Sc3Al2 [P42/mnm]
functional: r²SCAN
minimum Al–Al interatomic distance: 2.67 Å
nearest-neighbour Sc–Al distance: 2.86 Å

Ba6Sb2N [Cmce]
functional: r²SCAN+rVV10
nearest-neighbour Ba–N distance: 2.67 Å
nearest-neighbour Ba–Sb distance: 3.58 Å

Tl3NpSe3 [P21/m]
functional: r²SCAN+rVV10
nearest-neighbour Np–Se distance: 2.90 Å
nearest-neighbour Tl–Se distance: 3.01 Å

La2PdGe3 [Fmmm]
functional: r²SCAN
nearest-neighbour Pd–Ge distance: 2.46 Å
nearest-neighbour La–Ge distance: 3.30 Å

Ag2GaSe3 [Cc]
functional: r²SCAN+rVV10
nearest-neighbour Ga–Se distance: 2.38 Å
nearest-neighbour Ag–Se distance: 2.56 Å

Li6U2ZrN6 [P-31m]
functional: r²SCAN
nearest-neighbour Li–N distance: 2.09 Å
nearest-neighbour Zr–N distance: 2.30 Å
nearest-neighbour U–N distance: 2.35 Å

Ca2Pt3AuZn4 [P-4m2]
functional: r²SCAN
nearest-neighbour Pt–Zn distance: 2.46 Å
nearest-neighbour Au–Zn distance: 2.57 Å
nearest-neighbour Ca–Pt distance: 3.12 Å

Mg2Pt5GaB2 [P4/mbm]
functional: r²SCAN
nearest-neighbour Pt–B distance: 2.24 Å
nearest-neighbour Mg–B distance: 2.61 Å
nearest-neighbour Pt–Ga distance: 2.63 Å

CaMgGa3 [I-4m2]
functional: r²SCAN
minimum Ga–Ga interatomic distance: 2.46 Å
nearest-neighbour Mg–Ga distance: 2.67 Å
nearest-neighbour Ca–Ga distance: 3.25 Å

LiScIn2I6 [R3]
functional: r²SCAN+rVV10
nearest-neighbour Sc–I distance: 2.87 Å
nearest-neighbour Li–I distance: 2.90 Å
nearest-neighbour In–I distance: 3.46 Å

C9H6S2 [P-1]
functional: r²SCAN+rVV10
nearest-neighbour C–H distance: 1.08 Å
minimum C–C interatomic distance: 1.36 Å
nearest-neighbour C–S distance: 1.67 Å

Mg5Ga4Ge [P4/mmm]
functional: r²SCAN
nearest-neighbour Mg–Ge distance: 2.92 Å
nearest-neighbour Mg–Ga distance: 2.93 Å